Computed values

1. V_O defect in the interface region of a-HfO2 on a-Al2O3, 5.1 Å into the amorphous Al2O3 from interface 2, at a site bonded to 3 Al: HISS (remark: one site in one model; not converged with the cell's size; a lower structure may be missing; the same calculation in HSE06 missed its lab check) E(+2/0) − EV, with EV of amorphous HfO2 4.12 eV
2. V_O defect in the interface region of a-HfO2 on a-SiO2, 0.3 Å into the amorphous HfO2 from interface 1: TASK (remark: one site in one model; a lower structure may be missing; the same calculation in HSE06 missed its lab check) E(+2/0) − EV, with EV of amorphous HfO2 2.87 eV